formula	system	method	remark	result
bare monoclinic HfO2(-111)	ordered monolayer of the carboxylic acid C13H26O2 (R-COOH → RCOO* + H*, R = dodecyl, H* on a surface anion), 2.29 molecules per nm², 1 per cell	rev-vdW-DF2	-	no. of gauche bonds in tails 0 per cell; average number of bonds anchoring the adsorbate to the surface 2 per molecule; average O–Hf bond length (molecule–surface) 2.20 angstrom
bare (110)-oriented tungsten surface	ordered monolayer of the phosphonic acid C10H6F17O3P (R-PO(OH)2 → RPO3H* + ½ H2, R = 1H,1H,2H,2H-perfluorodecyl), 2.36 molecules per nm², 1 per cell	rev-vdW-DF2	-	no. of gauche bonds in tails 1 per cell; average number of bonds anchoring the adsorbate to the surface 3 per molecule; average O–W bond length (molecule–surface) 2.27 angstrom
bare Cu(111)	ordered monolayer of the phosphonic acid C4H11O3P (R-PO(OH)2 → RPO3H* + ½ H2, R = butyl), 3.64 molecules per nm², 1 per cell	rev-vdW-DF2	-	no. of gauche bonds in tails 0 per cell; average number of bonds anchoring the adsorbate to the surface 3 per molecule; average O–Cu bond length (molecule–surface) 2.16 angstrom
hydroxylated α-Al2O3(0001) (15.3 bridging OH/nm²)	ordered monolayer of the silanetriol C11H26O3Si (O-H* + R-Si(OH)3 → O-Si(OH)2R* + H2O, R = undecyl), 3.41 molecules per nm², 2 per cell	rev-vdW-DF2	the silanes aren't cross-linked	no. of gauche bonds in tails 0 per cell; average number of bonds anchoring the adsorbate to the surface 1 per molecule; average Si–O bond length (molecule–surface) 1.67 angstrom
β-phase Si3N4(0001) (areal densities: OH 6.0 nm⁻², NH 6.0 nm⁻²)	ordered monolayer of the aminosilane C22H49NSi (O-H* + R-SiMe2(NMe2) → O-SiMe2R* + HNMe2, R = octadecyl), 2 molecules per nm², 1 per cell	rev-vdW-DF2	-	no. of gauche bonds in tails 0 per cell; average number of bonds anchoring the adsorbate to the surface 1 per molecule; adsorbate–surface Si–O bond length 1.68 angstrom
bare Au(111)	ordered monolayer of the phosphonic acid C10H6F17O3P (R-PO(OH)2 → RPO3H* + ½ H2, R = 1H,1H,2H,2H-perfluorodecyl), 2.75 molecules per nm², 1 per cell	rev-vdW-DF2	without the herringbone reconstruction	no. of gauche bonds in tails 0 per cell; average number of bonds anchoring the adsorbate to the surface 2 per molecule; average O–Au bond length (molecule–surface) 2.30 angstrom
pristine (111) face of Cu2O	ordered monolayer of the phosphonic acid C10H6F17O3P (R-PO(OH)2 → RPO3H* + H*, R = 1H,1H,2H,2H-perfluorodecyl, H* on a surface anion), 2.15 molecules per nm², 2 per cell	rev-vdW-DF2	a non-stoichiometric surface may be more stable; a proton has passed between the heads, so the equation gives their average form; includes a rearrangement of the surface	no. of gauche bonds in tails 0 per cell; average number of bonds anchoring the adsorbate to the surface 2 per molecule; average O–Cu bond length (molecule–surface) 1.95 angstrom
bare monoclinic ZrO2(-111)	ordered monolayer of the carboxylic acid C5H10O2 (R-COOH → RCOO* + H*, R = butyl, H* on a surface anion), 4.51 molecules per nm², 2 per cell	rev-vdW-DF2	-	no. of gauche bonds in tails 0 per cell; average number of bonds anchoring the adsorbate to the surface 1.5 per molecule; average O–Zr bond length (molecule–surface) 2.20 angstrom
pristine (100) face of TiN	ordered monolayer of the carboxylic acid C9H18O2 (R-COOH → RCOO* + ½ H2, R = octyl), 3.2 molecules per nm², 2 per cell	rev-vdW-DF2	-	no. of gauche bonds in tails 0 per cell; average number of bonds anchoring the adsorbate to the surface 2 per molecule; average O–Ti bond length (molecule–surface) 2.08 angstrom
bare (0001)-oriented ruthenium surface	ordered monolayer of the alcohol C12H26O (R-OH → RO* + ½ H2, R = dodecyl), 4.54 molecules per nm², 2 per cell	rev-vdW-DF2	-	no. of gauche bonds in tails 0 per cell; average number of bonds anchoring the adsorbate to the surface 3 per molecule; average O–Ru bond length (molecule–surface) 2.17 angstrom
bare anatase TiO2(101)	ordered monolayer of the alcohol C8H18O (R-OH → RO* + H*, R = octyl, H* on a surface anion), 3.45 molecules per nm², 2 per cell	rev-vdW-DF2	protons moved, so the layer isn't quite the equation's product	no. of gauche bonds in tails 0 per cell; average number of bonds anchoring the adsorbate to the surface 1 per molecule; average O–Ti bond length (molecule–surface) 2.04 angstrom
bare (111)-oriented silver surface	ordered monolayer of the carboxylic acid C5H10O2 (R-COOH → RCOO* + ½ H2, R = butyl), 3.97 molecules per nm², 2 per cell	rev-vdW-DF2	-	no. of gauche bonds in tails 0 per cell; average number of bonds anchoring the adsorbate to the surface 2.5 per molecule; average O–Ag bond length (molecule–surface) 2.31 angstrom
bare (110)-oriented molybdenum surface	ordered monolayer of the sulfonic acid C8H18O3S (R-SO3H → RSO3* + ½ H2, R = octyl), 4.77 molecules per nm², 1 per cell	rev-vdW-DF2	-	no. of gauche bonds in tails 0 per cell; average number of bonds anchoring the adsorbate to the surface 3 per molecule; average O–Mo bond length (molecule–surface) 2.24 angstrom
(101)-oriented α-cristobalite SiO2 with 4.9 × 10¹⁴ single ≡Si-OH groups per cm²	ordered monolayer of the aminosilane C22H49NSi (O-H* + R-SiMe2(NMe2) → O-SiMe2R* + HNMe2, R = octadecyl), 2.45 molecules per nm², 2 per cell	rev-vdW-DF2	-	no. of gauche bonds in tails 0 per cell; average number of bonds anchoring the adsorbate to the surface 1 per molecule; average Si–O bond length (molecule–surface) 1.69 angstrom
bare wurtzite ZnO(10-10)	ordered monolayer of the phosphonic acid C18H39O3P (R-PO(OH)2 → RPO3H* + H*, R = octadecyl, H* on a surface anion), 3.98 molecules per nm², 2 per cell	rev-vdW-DF2	a proton has passed between the heads, so the equation gives their average form	no. of gauche bonds in tails 0 per cell; average number of bonds anchoring the adsorbate to the surface 1.5 per molecule; average O–Zn bond length (molecule–surface) 1.93 angstrom
bare (0001)-oriented cobalt surface	ordered monolayer of the thiol C12H23F3S (R-SH → RS* + ½ H2, R = 12,12,12-trifluorododecyl), 3.81 molecules per nm², 1 per cell	rev-vdW-DF2	-	no. of gauche bonds in tails 0 per cell; average number of bonds anchoring the adsorbate to the surface 3 per molecule; average S–Co bond length (molecule–surface) 2.23 angstrom
bare rutile SnO2(110)	ordered monolayer of the thiol C12H26S (R-SH → RS* + H*, R = dodecyl, H* on a surface anion), 2.33 molecules per nm², 1 per cell	rev-vdW-DF2	sensitive to the slab's thickness	no. of gauche bonds in tails 0 per cell; average number of bonds anchoring the adsorbate to the surface 1 per molecule; adsorbate–surface S–Sn bond length 2.51 angstrom
clean monoclinic WO3(001)	ordered monolayer of the sulfonic acid C8H18O3S (R-SO3H → RSO3* + H*, R = octyl, H* on a surface anion), 3.69 molecules per nm², 2 per cell	rev-vdW-DF2	-	no. of gauche bonds in tails 0 per cell; average number of bonds anchoring the adsorbate to the surface 1 per molecule; average O–W bond length (molecule–surface) 2.08 angstrom
bare (110)-oriented tantalum surface	ordered monolayer of the carboxylic acid C9H18O2 (R-COOH → RCOO* + ½ H2, R = octyl), 3.72 molecules per nm², 2 per cell	rev-vdW-DF2	a carboxylate has bent over, and binds through its carbon too	no. of gauche bonds in tails 1 per cell; average number of bonds anchoring the adsorbate to the surface 7.5 per molecule; average O–Ta bond length (molecule–surface) 2.18 angstrom; average C–Ta bond length (molecule–surface) 2.54 angstrom